Calculated properties

At the PET-OMAD-S (machine-learned potential) level, Al$_2$AsSb (No. 160) (+1% equibiaxial strain in (11-20)) shows a volume of 26 Å³/atom. At the DFT (PBE) level, Ti$_2$MnOs (No. 225) (at 6 gigapascals) (remark: without LO-TO splitting) shows a highest zone-center phonon of 306 cm-1. According to DFT (PBE), PbSi$_5$C$_6$ (No. 156) (-2.4% equibiaxial strain in (0001)) has a volume of 11 Å³/atom. According to DFT (PBEsol), TiSi (titanium monosilicide) (No. 65) (+1% axial strain in the [001] direction) has a volume of 14 Å³/atom. According to DFT (PBE), Heusler MnNi$_2$Sn (No. 225) has a density of states within about 0.2 eV of the Fermi level of 0.655 states/eV per atom, a mean Fermi velocity of 4.511 10⁵ m/s, a spin polarisation near the Fermi level of -26.71 %, a shear modulus (Hill average) of 36.10 GPa, a Young's modulus (Hill average) of 99.79 GPa and an elastic constant C11 of 153.7 GPa. At the DFT (PBEsol) level, Mn$_3$C (trimanganese carbide) (No. 62) shows a calculated band gap of 0.0 eV. At the vdW-DF-cx level, GeBi2Sb2I2 (R-3m) (-0.8% biaxial strain in the (0001) plane) shows a calculated smallest direct gap of 0.193 eV. According to DFT (r2SCAN), SiGa (I-4m2) (on the lattice of SiSn) has a density of states within about 0.2 eV of the Fermi level of 0.528 states/eV per atom and a mean Fermi velocity of 9.836 10⁵ m/s. At the DFT (PBE) level, AgCoO$_2$ (silver cobaltite) (No. 123) (at 16 gigapascals) (remark: not the ground state) shows a lattice constant a of 3.049 Å, a lattice constant c of 4.470 Å, a density of 7.944 g/cm³, a mean distance to the nearest neighbour of 2.156 Å, a shortest distance from Ag to its first shell of neighbours of 2.156 Å and a longest distance from Ag to its first shell of neighbours of 2.235 Å. According to PBEsol+U, YRu$_2$Ge$_2$ (No. 139) has a density of states within about 0.2 eV of the Fermi level of 0.552 states/eV per atom. According to LAK, Pt$_3$Pd$_3$GeSi$_2$ (No. 189) (remark: doubtful: it includes the strain energy of another functional's geometry) has a formation energy of -0.6 eV/atom. At the rigid-ion Morse (force field) level, GeSi2O6 (C222) (+1.5% uniaxial strain along [010]) shows an energy relative to the unstrained cell of 1.117 meV/atom and a uniaxial stress, positive in tension of 1.620 GPa. According to LAK, Ag3In2Sn (P4/mmm) has a density of states within about 0.2 eV of the Fermi level of 0.340 states/eV per atom. At the DFT (PBE) level, B27-titanium monoboride (sheared by +6.75% between the [001] and [010] axes) shows a density of states within about 0.2 eV of the Fermi level of 0.518 states/eV per atom. According to PET-MAD-S 1.6 (machine-learned potential), a two-dimensional structure of TiS$_2$ (titanium disulphide) has a mean in-plane Young's modulus of the sheet of 70.61 N/m. According to DFT (PBE), Sm$_4$Ni$_7$Ge$_6$ (No. 229) has a volume of 17 Å³/atom. According to MACE-MPA-0 (machine-learned potential), Zr$_4$Co$_7$Ge$_6$ (No. 229) has a volume of 15 Å³/atom. According to PBE+D3(BJ), W$_3$MoS$_8$ (No. 187) (+4.5% equibiaxial strain in (0001)) has a lattice constant a of 3.293 Å, a lattice constant c of 23.89 Å, a density of 6.690 g/cm³, a mean distance to the nearest neighbour of 2.438 Å, a shortest distance from Mo to its first shell of neighbours of 2.435 Å and a longest distance from Mo to its first shell of neighbours of 2.435 Å. At the DFT (PBE) level, TaNbN$_2$ (No. 187) (-3.6% equibiaxial strain in (0001)) shows a density of states within about 0.2 eV of the Fermi level of 0.054 states/eV per atom, an energy relative to the unstrained cell of 72.75 meV/atom and a mean in-plane stress, positive in tension of -31.06 GPa. At the DFT (r2SCAN) level, cubic perovskite cesium trifluorozincate shows a density of 5.653 g/cm³, a mean distance to the nearest neighbour of 2.283 Å, a lattice constant a of 4.217 Å and a mean distance from the Zn site to its 6 nearest neighbours of 2.108 Å. At the DFT (r2SCAN) level, a two-dimensional structure of BiSc$_3$Se$_3$Te$_3$ (remark: doubtful) shows an ionization potential of 6.3 eV. At the PET-OMAD-S (machine-learned potential) level, Mg2Cd2S3Se (Cmmm) (+1% biaxial strain in the (010) plane) shows a lowest optical phonon at the zone centre (negative if imaginary) of 50.76 cm⁻¹. At the DFT (PBE) level, HfZrSi$_2$O$_8$ (No. 21) shows a lattice constant a of 5.307 Å, a lattice constant b of 9.904 Å, a lattice constant c of 5.307 Å, a density of 5.404 g/cm³, a mean distance to the nearest neighbour of 1.844 Å and a shortest distance from Zr to its first shell of neighbours of 2.015 Å. At the MEAM (force field) level, L12 CuPt3 (Pm-3m) (+3.6% shear strain between [110] and [001]) shows an energy relative to the unstrained cell of 4.139 meV/atom and a shear stress of 2.564 GPa.